Simulation summary

compound & symmetry & system & expt. & functional & remark & electron band mass [m_e] \\
\hline
cesium gold selenide (Cs3AuSe) & P63/mmc & in the Cs3AuS lattice & - & PBEsol & - & 0.56 \\
cubic strontium nickel tungstate & - & - & - & PBEsol & doubtful & 0.65 \\
ordered Mg0.25Zn0.75O & Amm2 & -1.2% biaxial strain parallel to (010) & - & SCAN & - & 0.25 \\
orthorhombic MgGeN2 & Pna21 & - & - & r2SCAN+rVV10 & - & 0.26 \\
Cs2SnBr3I3 & R3m & -1% biaxial strain parallel to (11-20) & - & r2SCAN & - & 0.31 \\
copper indium scandium oxide (Cu2InScO4) & P-3m1 & - & - & GLLB-SC & - & 0.52 \\
RbCa4AsO3 & P-6m2 & - & - & r2SCAN & - & 0.41 \\
Cs2SiCl2F4 & I4/mmm & - & - & PBEsol & - & 0.50 \\
lithium gallium diselenide & R3m & - & - & r2SCAN+D3(BJ) & doubtful: the gap is so narrow that the bands may be inverted & 0.13 \\
Mg3SeTe2 & P-6m2 & - & - & PBE & - & 0.36 \\
Ti3GeO8 & Pm & under uniaxial strain of +2% in the [010] direction & - & PBEsol & doubtful & 1.35 \\
silver bismuth fluoride (AgBiF4) & R-3m & - & - & PBE+D3 & - & 0.77 \\
Al6PAs3Sb2 & P3m1 & - & - & LDA & - & 0.13 \\
Ruddlesden-Popper distrontium stannate & I4/mmm & +1% biaxial strain parallel to (001) & - & GLLB-SC & - & 0.43 \\
cubic double perovskite Sr2GaSbO6 & - & - & - & WC & - & 0.20 \\
PHF2 & P212121 & -0.75% biaxial strain parallel to (001) & - & r2SCAN+D3(BJ) & doubtful & 0.75 \\
ordered Ba0.5Sr0.5HfO3 & P4/mmm & - & - & PBE & - & 0.49 \\
ordered In0.5Al1.5O3 & R3 & - & - & PBEsol+D3(BJ) & - & 0.37 \\
hexagonal tungstia & P6/mmm & - & WO3 (P21/c): electron mass = 0.9 m_e (298 K, approximate value) & r2SCAN & - & 0.28 \\
WMoTe4 & P-6m2 & - & - & rSCAN & - & 0.47 \\
lithium niobium oxide (Li7NbO6) & R3 & - & - & PBEsol & - & 2.49 \\
GeSi2N4 & Cc & -2% biaxial strain parallel to (001) & - & PBEsol+D3(BJ) & - & 1.30 \\
ZrSiN2O & Cc & - & - & PBE & - & 2.28 \\
ordered WSe0.25S1.75 & Cm & -1% biaxial strain parallel to (100) & - & GFN1-xTB (tight binding) & doubtful: it relaxed to a cell whose proportions differ from the given one's by over 8% & 0.71 \\